[PET-MAD-S 1.6 (machine-learned potential)] CuAu-type copper indium sulfide: modulus of rigidity (Hill average) = 23.61 GPa, Hill-averaged Young's modulus = 63.74 GPa, elastic constant C11 = 117.5 GPa, elastic constant C12 = 37.69 GPa, elastic constant C13 = 60.65 GPa, elastic constant C33 = 86.14 GPa
[MACE-MPA-0 (machine-learned potential)] LaGaSe2 [No. 31]: modulus of rigidity (Hill average) = 29.05 GPa, Hill-averaged Young's modulus = 74.21 GPa, Poisson's ratio (Voigt–Reuss–Hill average) = 0.277, vL (polycrystal) = 3.962 km s⁻¹, shear sound speed (polycrystalline) = 2.199 km s⁻¹, Debye characteristic temperature from elastic data = 248.3 K
[SevenNet-l3i5 (machine-learned potential)] Si2Ge2N4SO [No. 8], superlattice with 1/1 periodicity: modulus of rigidity (Hill average) = 61.29 GPa, Hill-averaged Young's modulus = 150.9 GPa, highest Γ-point phonon frequency of the simulation cell = 896.7 cm-1, Poisson's ratio (Voigt–Reuss–Hill average) = 0.231, vL (polycrystal) = 6.967 km s⁻¹, shear sound speed (polycrystalline) = 4.120 km s⁻¹
[SevenNet-l3i5 (machine-learned potential)] NaLiTa2O6 [R3], 1 + 1 superlattice: modulus of rigidity (Hill average) = 65.05 GPa, Hill-averaged Young's modulus = 161.4 GPa, highest Γ-point phonon frequency of the simulation cell = 903.7 cm-1, Poisson's ratio (Voigt–Reuss–Hill average) = 0.241, vL (polycrystal) = 5.247 km s⁻¹, shear sound speed (polycrystalline) = 3.066 km s⁻¹
[PET-OMat-S (machine-learned potential)] CeGdNiZn3 [No. 25], superlattice with 1/1 periodicity: modulus of rigidity (Hill average) = 25.08 GPa, Hill-averaged Young's modulus = 66.05 GPa, highest Γ-point phonon frequency of the simulation cell = 205.5 cm-1, Poisson's ratio (Voigt–Reuss–Hill average) = 0.317, vL (polycrystal) = 3.503 km s⁻¹, shear sound speed (polycrystalline) = 1.814 km s⁻¹
[PET-OMat-S (machine-learned potential)] CaHfSb2 [No. 166]: modulus of rigidity (Hill average) = 27.80 GPa, Hill-averaged Young's modulus = 71.77 GPa, elastic constant C11 = 91.64 GPa, elastic constant C12 = 33.53 GPa, elastic constant C13 = 46.14 GPa, elastic constant C33 = 80.02 GPa
[MACE-MPA-0 (machine-learned potential)] Au2MnRhS4 [No. 13], superlattice with 2/2 periodicity: modulus of rigidity (Hill average) = 24.11 GPa, Hill-averaged Young's modulus = 63.99 GPa, Poisson's ratio (Voigt–Reuss–Hill average) = 0.327, vL (polycrystal) = 3.525 km s⁻¹, shear sound speed (polycrystalline) = 1.788 km s⁻¹, Debye characteristic temperature from elastic data = 224.7 K
[PET-OMat-S (machine-learned potential)] HfTiInAl [P4mm]: modulus of rigidity (Hill average) = 53.91 GPa, Hill-averaged Young's modulus = 136.9 GPa, elastic constant C11 = 178.1 GPa, elastic constant C12 = 60.59 GPa, elastic constant C13 = 64.29 GPa, elastic constant C33 = 158.9 GPa
[MACE-MPA-0 (machine-learned potential)] CrMoAs4 [No. 187], superlattice with 1/1 periodicity (remark: doubtful: it relaxed to a cell whose proportions differ from the given one's by over 8%): modulus of rigidity (Hill average) = 30.33 GPa, Hill-averaged Young's modulus = 82.00 GPa, highest Γ-point phonon frequency of the simulation cell = 232.7 cm-1, Poisson's ratio (Voigt–Reuss–Hill average) = 0.352, vL (polycrystal) = 4.346 km s⁻¹, shear sound speed (polycrystalline) = 2.078 km s⁻¹
[MACE-MPA-0 (machine-learned potential)] Pd2AgZn [P4/mmm]: modulus of rigidity (Hill average) = 43.60 GPa, Hill-averaged Young's modulus = 116.7 GPa, elastic constant C11 = 169.7 GPa, elastic constant C12 = 80.78 GPa, elastic constant C13 = 109.4 GPa, elastic constant C33 = 141.2 GPa
[PET-MAD-S 1.6 (machine-learned potential)] NbRu2Zn [No. 123]: modulus of rigidity (Hill average) = 94.25 GPa, Hill-averaged Young's modulus = 244.9 GPa, elastic constant C11 = 353.3 GPa, elastic constant C12 = 164.8 GPa, elastic constant C13 = 115.0 GPa, elastic constant C33 = 341.2 GPa
[DFT (PBEsol)] beta-HgS [F-43m]: modulus of rigidity (Hill average) = 15.88 GPa, Hill-averaged Young's modulus = 43.79 GPa, elastic constant C11 = 71.12 GPa, elastic constant C12 = 54.68 GPa, elastic constant C44 = 24.63 GPa, Poisson's ratio (Voigt–Reuss–Hill average) = 0.379 [lab value: C11 81.3 GPa (cubic), C12 62.2 GPa (cubic), C44 26.4 GPa (cubic)]